Calculated properties

When a Zn atom (bonded to 5 O; to 4 O without the defect; 3.89 Å from the defect) at interstitial H (charge -1; as a hydroxyl; nearest metals In at 2.6 Å, Zn at 2.6 Å, Ga at 3.0 Å, Ga at 3.0 Å and Ga at 3.1 Å) in low-density a-InGaZnO4 model with ρ = 5.24 g·cm⁻³ is calculated with LAK on r2SCAN geometries (remark: such values missed their lab check; a learned potential made the glass; metals trap two of the electrons, and in HSE06 such forms are almost never as stable as charge +1; the sign means little, as η is near 1), the quadrupole coupling C_Q of ⁶⁷Zn is -22.4 MHz.

When BuSH adsorbed on α-cristobalite SiO2(101) with 4.9 single silanols per nm² (coverage 0.61 × 10¹⁴ cm⁻², molecular state) is calculated with r2SCAN+rVV10, the deformation energy of the surface is 0.16 eV, the deformation energy of the adsorbate is 0.05 eV, the interaction energy of the deformed adsorbate and surface is -0.93 eV and the nonlocal dispersion term of the adsorption energy is -0.34 eV.